With HSE, we obtain for substitutional phosphorus on the oxygen site in alpha-quartz silica (space group P3$_{2}$21) (charge +1, spin 1, about C1 symmetry, nucleus: P with 2 Si at 2.21 to 2.23 Å, part of the defect and with the most spin) (remark: the ground state is unsure; the isotropic part lacks core polarization) a weakest principal phosphorus-31 hyperfine coupling of 170 MHz, a ³¹P A-tensor principal component of second-largest magnitude of 574 MHz and a strongest principal phosphorus-31 hyperfine coupling of 645 MHz.
With HSE06-D3(BJ)//r2SCAN+rVV10, we obtain for the etch step *GaF + *N + HF(g) + H2O(g) → *GaF-F + *N-H + H2O(g) (HF splitting its H-F bond over GaF and N, with H2O as the proton's relay) on GaN(10-10), with one F on each top Ga and one H on each top N (0.99 nm² cell) (remark: not checked against measurements; includes a rearrangement after desorption) a product desorption energy of -0.77 eV.
With HSE06 ΔSCF on r2SCAN+rVV10 geometries, we obtain for a C atom (bonded to 3 H and Al; C-Al 1.99 Å) of intact adsorbed AlMe3 on a-HfO$_{2}$ (6.7 OH/nm²) (0.84 nm⁻² coverage) (remark: its lab check passed, but had no case like this; one small patch, and a learned potential made the glass; a bond of the surface opens) a C 1s binding energy (referenced to the vacuum level of the adsorbate-free surface, calibrated to one measured line) of 288.03 eV.
Calculations on a C atom (in C3H8HfN; bonded to 2 H, N and C) of the adsorbed product of the step O-H* + (O)2Hf(NEtMe)2* → (O)3Hf(NEtMe)* + HNEtMe (earlier: Hf(NEtMe)4 binds at O-H and loses NEtMe as HNEtMe, then the grafted group loses NEtMe as HNEtMe to another O-H) on hydroxylated (0001) surface of α-Al$_{2}$O$_{3}$ with a bridging OH density of 15.3 nm⁻² (0.73 nm⁻² coverage) with r2SCAN ΔSCF on r2SCAN+rVV10 geometries (remark: not checked against measurements; the product may have lower forms) yield a C 1s binding energy shift relative to C bonded to 2 H, N and C in gas-phase Hf(NEtMe)4 of -1.00 eV, an initial-state part of the C 1s shift (relative to C bonded to 2 H, N and C in gaseous Hf(NEtMe)4) of -0.47 eV and a final-state (screening) part of the C 1s shift (relative to C bonded to 2 H, N and C in gaseous Hf(NEtMe)4) of -0.53 eV.
Calculations on the gas-phase reaction Al(CH3CH(CH2)CH3)2(CH2CHCH2) → AlH(CH3CH(CH2)CH3)(CH2CHCH2) + CH3C(CH2)CH3 with optB88-vdW//PBE0-D3(BJ) (remark: the same calculation in ωB97M-V missed its lab check on main-group barriers; a bond opens before this saddle, over an unknown barrier) yield an activation enthalpy ΔH‡ at 298 K, one step of 91.0 kJ mol⁻¹.
Calculations on P at the Σ3 symmetric tilt boundary with (111) boundary plane and [1$\bar{1}$0] tilt axis in fcc Cu (on a Cu site at a distance of 2.1 Å from the grain boundary plane, 1 solute atom per 0.66 nm² of boundary) with r²SCAN (remark: this method missed its lab check) yield an E$_{seg}$ vs. substitutional solute in bulk Cu (E$_{seg}$ < 0: segregation favored) of -0.01 eV.
Calculations on the magnesium-vacancy pair (Mg$_\text{Ga}$–V$_\text{O}$) in monoclinic gallium(III) oxide (charge 0, spin 1/2, on the O site with 3 Ga at a mean 1.91 Å and the Ga site with 6 O at a mean 2.00 Å, about C1 symmetry, nucleus: O with 3 Ga at 1.85 to 1.91 Å, 3.47 Å from the atom with the most spin) with HSE (remark: this charge is never the stable one) yield an isotropic hyperfine interaction with the oxygen-17 nucleus of -16.7 MHz, an anisotropic part b of the ¹⁷O hyperfine interaction (A∥ = a$_{iso}$ + 2b) of -2.07 MHz, an oxygen-17 quadrupole coupling constant (QCC) of 6.93 MHz, a η$_{Q}$ of 0.19, a N↑ − N↓ in the atom's Voronoi cell of 0.019 electrons and a local s-channel spin population (PAW-sphere projection) of 0.002 electrons.
Calculations on RhCl2* on the Si-terminated RhSi(011) surface (MnP structure type, axes b < a < c) with rev-vdW-DF2 (remark: some starts fell apart, so it may be short-lived) yield a Bader charge on the adsorbate (net) of -1.20 e, a work function shift on adsorption at 1 adsorbate per 1.58 nm² of 0.46 eV and an upper end of the adsorbate's harmonic vibrational spectrum of 306 cm⁻¹.
Calculations on gaseous SnCl4(py)⁻ (doublet, anion of: tetrachloro(pyridine)tin) with ωB97X-D3(BJ) yield a net atomic charge of tin in the Hirshfeld scheme of 0.35 e, a least positive Hirshfeld charge at a single Cl center of -0.36 e, a most positive Hirshfeld charge on a single Cl atom of -0.30 e, a Hirshfeld charge on the pyridine ligand of 0.01 e, a spin population (Hirshfeld) of the tin atom of 0.41 and a lowest Hirshfeld spin population among the chlorine atoms of 0.05.
Calculations on B1-phase GaN with Mg occupying 12.5% and Hf occupying 12.5% of cation sites (cell and ions relaxed to zero stress, single Ga$_{36}$Mg$_{6}$Hf$_{6}$N$_{48}$ SQS cell) with r²SCAN (remark: the same calculation in r2SCAN+rVV10 missed its lab check) yield an energy relative to the wurtzite phase of 549.8 meV per formula unit.
With harmonic transition-state theory on rev-vdW-DF2, we obtain for the reaction CH3N(CH2)CH2* → CH3N(CH)CH2* + H* on Al/Ir-terminated IrAl(110) (remark: this method missed its lab check on barriers) a log₁₀ of the forward rate constant k$_{f}$ (s⁻¹) at 200 °C of 4.0, a log₁₀ of the forward rate constant k$_{f}$ (s⁻¹) at 300 °C of 5.6, a log₁₀ of the forward rate constant k$_{f}$ (s⁻¹) at 400 °C of 6.7 and a log10 of the reverse rate constant in s⁻¹ at 300 °C, per site at unit coverages of 1.2.
Calculations on W on Ge's site in rutile GeO2 (space group P42/mnm) (in its lowest form at each charge) with r²SCAN (remark: not checked against measurements) yield a relaxation volume for q = +2, E$_{F}$ at the VBM of 7.1 Å3, a relaxation volume at charge +2, Fermi level at the bottom of the conduction band of 23.6 Å3, a ∂E^f/∂ε$_{biax}$, (001) plane, tensile ε > 0, q = +2, E$_{F}$ = VBM of -133 meV/% and a slope of defect formation energy vs. tensile strain, uniaxial stress along [100], charge +2, Fermi level at the valence band edge of -35 meV/%.
With r2SCAN+rVV10, we obtain for HfO$_{2}$:Al (Pca2₁, 6.25% cation-site substitution, 1.56% of O sites vacant for charge balance) (lattice-matched to the polar phase's (111) plane under +3% biaxial strain, own minimum-energy orientation, cation disorder from a single Hf$_{30}$Al$_{2}$O$_{63}$ SQS) (remark: not checked against measurements; the best-oriented polar phase is strongly distorted) a calculated electronic band gap (counting any defect levels) of 4.27 eV.
Calculations on the gas-phase ion-pair formation e⁻ + SiMe3(NMe2) → SiMe2(NMe2)⁺ + CH3⁻ + e⁻ with ωB97M-V//ωB97X-D3(BJ) (remark: not checked against measurements) yield a 0 K thermochemical threshold energy of 9.20 eV.
Calculations on an O atom (neighbours Ga at 1.88 Å (which has 4 O), Zn at 1.98 Å (3 O), Zn at 2.04 Å (4 O), In at 2.37 Å (5 O); 3.19 Å from the defect) at an O vacancy (charge +1; the missing O was bonded to 1 In and 2 Zn; nearest metals Zn at 1.9 Å, Zn at 2.0 Å, In at 2.7 Å, Ga at 3.6 Å and Zn at 3.6 Å) in amorphous InGaZnO4 (cooled at 270 K/ps) with HSE06 on r2SCAN geometries (remark: not checked against measurements; a learned potential made the glass; this form is never the stable one in HSE06) yield a one-third of the trace of the ¹⁷O hyperfine tensor of -51.2 MHz, a smallest-magnitude ¹⁷O A-tensor principal component of -42.0 MHz, a ¹⁷O hyperfine principal value (intermediate in magnitude) of -42.2 MHz and a largest-magnitude ¹⁷O A-tensor principal component of -69.3 MHz.
Calculations on Al_Si at the (111) intrinsic stacking fault in cubic silicon (space group Fd$\bar{3}$m) (charge q = -1, vs. the same site in the bulk crystal) with HSE06 on r2SCAN geometries (VASP) (remark: not checked against measurements) yield a site energy at 0.4 Å from the fault center (hexagonal stacking) of -0.053 eV and a site energy at 2.8 Å from the fault center (hexagonal stacking) of -0.037 eV.
With transition-state theory on rev-vdW-DF2//r2SCAN+rVV10, we obtain for the reaction N-H* + MoCl5 → N-MoCl4* + HCl at a full inhibitor layer of butylamine (bound by BuNH2 → C4H11N*; 1.7 per nm²), less one molecule per cell, on amorphous Si3N4 with 4.3 NH2 and 4.3 NH per nm² (1.16 nm² cell, gas at 10 Pa) (remark: not checked against measurements; an unconfirmed saddle; its edge-sharing tetrahedra may be unusually reactive; one patch of a glass that a learned potential made; the separated products may be too high; the slab has a lower form; with estimated vibrations) a log10 of the net rate per site in s⁻¹ at 250 °C, ignoring competing reactions of 4.1, a log10 of the net rate per site in s⁻¹ at 400 °C, ignoring competing reactions of 4.1 and a log10 of the net rate per site in s⁻¹ at 550 °C, ignoring competing reactions of 4.0.
With RPBE on rescaled r2SCAN geometries, we obtain for a freestanding [010]-oriented nanowire, 1 nm in diameter, of orthorhombic nickel monosilicide (space group Pnma) (wire stoichiometry Ni$_{11}$Si$_{11}$, 22 atoms in the 1D unit cell) (remark: not checked against measurements) an excess energy with respect to bulk at 0 K of 0.543 eV atom⁻¹ and a (E − E$_{bulk}$)/A at 0 K (A the nominal surface area) of 1.77 J/m^2.
With r²SCAN, we obtain for substitutional ruthenium on the lithium site in trigonal lithium niobate a Bader charge of the Ru atom in charge state +1 of 1.27 e and a Bader charge of the Ru atom in charge state -1 of 0.74 e.
With scalar-relativistic CCSD(T), we obtain for a two-atom system of uncharged H and Hg in free space (state: lowest found, energy reference: free atoms) (remark: not checked against measurements) an interaction energy ΔE$_{int}$ at 1.3 Å of 1.344 eV, an interaction energy ΔE$_{int}$ at 1.4 Å of 0.443 eV, an interaction energy ΔE$_{int}$ at 1.5 Å of -0.058 eV and an interaction energy ΔE$_{int}$ at 1.6 Å of -0.306 eV.
With r2SCAN-D4//ωB97X-D3(BJ), we obtain for gaseous Ru(EtCp)Me⁻ (doublet, anion of: (ethylcyclopentadienyl)(methyl)ruthenium) (remark: a ground state's spin is unsure) a ΔE$_{el}$(doublet → quartet) of 0.19 eV.
Calculations on the gas-phase reaction Ru(chd)(CO)2 + C6H5OH → RuH(OC6H5)(chd)(CO)2 (second reactant: a molecular model of a phenolic hydroxyl; surface modeled: an oxidised carbon mask, or a resist; chd: 1,3-cyclohexadiene) with PBE0-D3(BJ)//ωB97X-D3(BJ) (remark: not checked against measurements) yield a reaction enthalpy ΔH$_{r}$ (298 K) of -12.3 kJ mol⁻¹.
Calculations on the intermediate in the aqueous oxidation of the Si-H bond of Si(OH)F2-H by H2O2 (3 further explicit waters, etchant at 1 mol/L, multistep oxidation; at this point: adduct) with B3LYP-D4/C-PCM yield a silicon–hydrogen separation along the bond to the leaving group of 1.479 Å.
Calculations on an ordered monolayer of the thiol C6H6S (R-SH → RS* + ½ H2, R = phenyl) on bare Ru(0001) substrate (molecular coverage 3.97 nm⁻², 2 per periodic cell) with optB88-vdW on rev-vdW-DF2 geometries (remark: not checked against measurements; noisy by about 0.05 eV) yield a work function of the bare surface of 5.33 eV.